Computed values

formula & case & functional & remark & result \\
\hline
H/Si(110) surface, H-covered everywhere but the reaction site & reaction SiH2Cl2(g) → SiH2Cl* + Cl* (dissociative adsorption) at two bonded surface atoms (bare Ge and bare Ge), surface cell area 1.25 nm² & HSE06-D3(BJ)//r2SCAN+rVV10 & r2SCAN+rVV10 missed its lab check on barriers & activation barrier (from the adsorbed state) 0.38 eV; transition-state energy (relative to the separated reactants) -0.12 eV; reverse barrier 1.71 eV; overall barrier (largest rise from any state to a later one) 0.38 eV \\
W(110) (clean surface) & dichlorobis(cyclopentadienyl)hafnium adsorbed on a full inhibitor layer of acetylacetone (enol) (bound by Hacac → C5H7O2* + ½ H2; 2.7 per nm²), less one molecule per cell,, A = 1.48 nm², P = 10 Pa & transition-state theory on optB88-vdW//r2SCAN+rVV10 & not checked against measurements; with estimated vibrations & log10 of the equilibrium fractional coverage by the intact molecule, ignoring reactions (250 °C) 0.0 \\
gas-phase reaction Ru(C2H5)Cp(CO)2 + SiH(OSiH3)3 → RuHCp(CO)2 + Si(OSiH3)3(CH2CH3) & second reactant: a molecular model of a hydride; surface modeled: silica & ωB97M-V//ωB97X-D3(BJ) & not checked against measurements; DFT didn't confirm the whole path; part of the path wasn't followed, so the barrier may be higher & transition-state enthalpy at 298 K (relative to the separated reactants, singlet path) 179.6 kJ/mol \\
decomposition of chemisorbed or physisorbed CH$_3$C(CH$_2$)CH$_3$ to surface-bound CH$_3$C(CH$_2$)CH$_2$ and H on Al/Sc-terminated Al$_3$Sc(111) & - & optB88-vdW//rev-vdW-DF2 & not checked against measurements & reaction energy (each species adsorbed separately) -0.15 eV \\
oxygen vacancy (V_O) in amorphous indium gallium oxide with In:Ga = 1:5 & 180-atom supercell, sample 4 & HSE06 + transition-state theory with r2SCAN prefactors & a learned potential made the glass; not checked against measurements; corrected for the glass's own relaxation & activation energy of the defect's diffusivity (charge +2, 100 to 400 °C) 1.19 eV; log10 of the diffusivity's Arrhenius prefactor in cm²/s (charge +2, 100 to 400 °C) -0.9 \\
aqueous reaction H2O2 + H16Si10 (SMILES [SiH2]1[SiH]2[SiH2][SiH]3[SiH2][SiH]1[SiH2][SiH]([SiH2]2)[SiH2]3) → H2O + H16OSi10 (SMILES O[SiH]1[SiH]2[SiH2][SiH]3[SiH2][SiH]([SiH2]2)[SiH2][SiH]1[SiH2]3) & 1 M undissociated species in pure water, implicit solvent only & PBE0-D3(BJ)/SMD//B3LYP-D4 & checked against only a few measurements & Gibbs energy of reaction at 25 °C -395.0 kJ/mol \\
interstitial H near the interface of nitrided SiO2 on 4H-SiC(11-20) & 5.3 Å into the 4H-SiC from interface 2, bonded to 1 C + 1 Si at charge +1, bonded to 4 Si at charge -1 & r2SCAN & one site in one model; shallow levels aren't counted; its depth differs with its charge & stable charge with the Fermi level at the VBM of 4H-SiC 1 e; stable charge with the Fermi level at the CBM of 4H-SiC -1 e \\
the gas-phase dissociative electron attachment e⁻ + MoF3Cl2 → MoF2Cl2⁻ + F & - & CCSD(T)//ωB97X-D3(BJ) & not checked against measurements; a large triples correction & thermochemical threshold energy at 0 K 1.04 eV \\